First-principles data

crystal & symmetry & case & theory & remark & result \\
\hline
Cl-terminated Si(100)-(2×1) (one Cl per dimer atom) & - & Al atom (in AlCl2; bonded to 2 Cl, and to Cl of the surface) of reacted AlMeCl2 (split into AlCl3 (with Cl from the slab, with no bond to the surface) and CH3 (on Si)), adsorbed at a surface density of 0.85 × 10¹⁴ per cm² & r2SCAN+rVV10 & other products may be lower & interatomic distance between bonded Al and Cl atoms 2.08 Å; Al–Cl bond length to the surface 2.08 Å; height above the topmost non-hydrogen atom of the adsorbate-free surface 2.6 Å \\
SiMe3(NHSiMe3) adsorbed on bare wurtzite ZnO(10-10) & - & intact molecule, surface coverage 0.54 nm^-2 & HSE06-D3//r2SCAN+rVV10 & not checked against measurements; at best metastable, as a reacted form is lower in r2SCAN+rVV10 & adsorption energy, negative when adsorption is favourable -1.81 eV \\
the reaction CH2C(O)CHC(O)O* → CH2C(O)CHCO* + O* on Pt(111) & - & - & harmonic transition-state theory on rev-vdW-DF2 & this method missed its lab check on barriers & log10 of the forward rate constant in s⁻¹ at 200 °C 0.3; log10 of the forward rate constant in s⁻¹ at 300 °C 2.5; log10 of the forward rate constant in s⁻¹ at 400 °C 4.1; common logarithm of the rate constant of the back reaction in s⁻¹ per site, at 300 °C and unit coverages 3.8 \\
pristine CoSi$_2$(111) terminated by a complete Si–Co–Si triple layer & - & O atom (bonded to 2 Si and Co of the surface) of reacted RuO4 (split into O3Ru (on Co and Si) and O (on Co and Si)), adsorbed at a surface density of 0.91 × 10¹⁴ per cm² & PBEsol ΔSCF on r2SCAN+rVV10 geometries & not checked against measurements; other products may be lower & O 1s binding energy shift relative to O bonded to Ru in gas-phase RuO$_4$ (work function of the adsorbate-free surface added) -3.40 eV \\
elemental iron & Im-3m & under (123)[11-1] shear, all other stress components relaxed & DFT-PBEsol & - & min. phonon freq. (17.5% shear strain, small-supercell q-points, excl. Γ acoustic modes, imaginary if < 0) 3.81 THz \\
product complex of the gas-phase protolysis W((CH3)3CN)2(N(CH3)2)2 + CH3OH → W((CH3)3CN)2(N(CH3)2)(CH3O) + HN(CH3)2 & - & spin multiplicity 1 & r2SCAN-D4//ωB97X-D3(BJ) & not checked against measurements & enthalpy relative to the separated reactants at 298 K -73.6 kJ mol⁻¹ \\
bare, unpassivated (110) In$_{0.5}$Ga$_{0.5}$As & - & surface As atom (bonded to In, and to 2 O of the adsorbate; 0.5 Å above the adsorbate-free surface's top heavy atom) beside reacted O3 (split into O2 (on As and Ga) and O (on As and Ga)), adsorbed at a surface density of 0.69 × 10¹⁴ per cm² & r2SCAN on r2SCAN+rVV10 geometries & the alloy is an ordered stand-in; other products may be lower & ground-state Bader charge of As 0.89 e; QTAIM charge of As in the presence of the core hole, including the hole's charge 0.88 e \\
amorphous indium-gallium oxide (1:2 In:Ga) & - & hydroxyl's O at interstitial H (charge -1; with two electrons trapped on metals) & HSE06 ΔSCF on r2SCAN geometries & a learned potential made the glass; some sites may ionize in a larger cell; some sites aren't minima in HSE06; most sites include a lasting rearrangement of the glass; most sites are probably less stable than at charge +1 & site-to-site variation (1σ) in the O 1s core-level shift across 33 sites 0.45 eV \\
baddeleyite-type hafnium dioxide & - & magnesium-on-hafnium substitution neighboring a titanium-on-hafnium substitution (Mg$_{\mathrm{Hf}}$–Ti$_{\mathrm{Hf}}$), charge 0, atom: Mg with 7 O at 2.03 to 2.40 Å, part of the defect & DFT (r2SCAN) & - & ground-state Bader charge of Mg 1.71 e \\
C$_2$H$_5$ adsorbed on the Rh(111) surface with 1.9 preadsorbed EtCp ligands per nm² & - & slab area 1.57 × 10⁻¹⁴ cm² per cell & rev-vdW-DF2 & this method missed its lab check on clean surfaces & E$_f$ (vs. CH$_4$(g), H$_2$(g)) 1.06 eV \\
gas-phase dissociation FeCpMe(CO)2 → FeCp(CO)2 + CH3 & - & - & ωB97M-V//ωB97X-D3(BJ) & not checked against measurements & bond dissociation energy at 0 K 1.82 eV \\
CHOH on Ru(0001) with 11.8 preadsorbed F atoms per nm² & - & slab area 1.02 × 10⁻¹⁴ cm² per cell & r2SCAN+rVV10//rev-vdW-DF2 & the same calculation in rev-vdW-DF2 missed its lab check on clean surfaces; an adsorbed state may be short-lived & change in adsorption energy relative to the clean surface (positive = weaker binding) 0.12 eV \\
reaction Mo(PhEt)2* + O* → Mo(PhEt)* + cyclo[C(CH2CH3)(O)CHCHCHCHCH]* on Mo(321) precovered with 7.8 O per nm² & - & 1.67 nm² cell, PhEt: ethylbenzene & optB88-vdW//rev-vdW-DF2 & the same calculation in rev-vdW-DF2 missed its lab check on clean surfaces' barriers; a pose with a barely broken bond is lower; an adsorbate's ring lies on the surface, and has nearly left its metal; an adsorbed state may be short-lived; the layer rearranges into a higher form than its reference, and a lower one may exist; the barrier may be far too high, as the path may not begin at the reactant's lowest pose; the path may rise further; the barrier may be too low, as DFT didn't follow the whole path; a lower path may have been missed; only an estimate, as no saddle converged & reaction barrier referenced to the separately adsorbed reactants 4.11 eV \\
amorphous Ga-Zn oxide (Ga:Zn = 2:1) & - & Zn atom (bonded to 5 O; 3.06 Å from the defect) at an O vacancy (charge 0; the missing O was bonded to 2 Ga and 1 Zn; nearest metals Ga at 1.4 Å, Ga at 1.5 Å, Zn at 2.1 Å, Zn at 3.1 Å and Ga at 3.1 Å) & DFT (r2SCAN) & not checked against measurements; a learned potential made the glass; with the core hole its sign may differ & ΔE$_B$(Zn 1s, initial state) with respect to the pristine-film Zn average -0.17 eV; Zn 1s binding energy shift in the initial-state approximation, relative to the same atom without the defect -0.05 eV \\
α-cristobalite SiO$_2$(101) with 4.9 Q3 silanols (single Si-OH) per nm² & - & reaction O-Zr(NEtMe)3* + O3 → O-Zr(NEtMe)2(NMeCHMe-OOOH)* (oxidant's insertion; following O-H* + Zr(NEtMe)4 → O-Zr(NEtMe)3* + HNEtMe; the grafted Zr is bonded to one O and one OH of the surface), slab model with a 1.63 nm² lateral cell & HSE06-D3(BJ)//r2SCAN+rVV10 & not checked against measurements; a higher saddle may lie on the way; a spin crossing wasn't calculated; one determinant describes ozone poorly & E$_{TS}$ relative to separated reactants -0.89 eV; reverse reaction barrier measured from an intermediate 1.65 eV \\
amorphous indium-zinc oxide (1:5 In:Zn) & - & In atom (bonded to 6 O at 2.11 to 2.44 Å), defect-free, melt-quenched sample 5 & HSE06 on r2SCAN geometries & such values missed their lab check, which had only other elements; a learned potential made the glass & ¹¹⁵In nuclear quadrupole coupling constant (C_Q) 123 MHz \\